Computed values

At the r2SCAN meta-GGA level, the point defect As$_{\mathrm{O}}$ in Aurivillius-phase Ta$_2$Bi$_2$SrO$_9$ (space group Cmc2$_1$) (8b site, CN = 1 (Ta), d$_{avg}$ = 1.89 Å) shows a Bader charge of the As atom (defect charge +7) of 2.78 e, a Bader charge of the As atom (defect charge +5) of 1.67 e, a Bader charge of the As atom (defect charge +3) of 0.87 e and a Bader charge of the As atom (defect charge -1) of -1.05 e.